Computed values

* Y3Au2 (P4/mbm), compare: mixture: BEEF-vdW BEEF-vdW formation energy -0.685 eV per atom, BEEF-vdW ensemble spread in E_form 0.146 eV per atom, ensemble uncertainty of the reaction energy for formation from the competing phases 17 meV atom⁻¹, proportion of ensemble members predicting it to be more stable than the competing-phase mixture 10 %
* SrBi3 (I4/mmm), compare: mixture: BEEF-vdW BEEF-vdW formation energy -0.396 eV per atom, BEEF-vdW ensemble spread in E_form 0.087 eV per atom, ensemble uncertainty of the reaction energy for formation from the competing phases 36 meV atom⁻¹, proportion of ensemble members predicting it to be more stable than the competing-phase mixture 12 %